First-principles data

At the HSE06 hybrid DFT level, CsK2RhO2 (I4/mmm, tetragonal) (+1% (001) biaxial strain) shows a V/N of 24.3 Å^3/atom. According to GGA-PBEsol, MnIr5Al4 (P4/mmm, tetragonal) has a V/N of 13.4 Å^3/atom.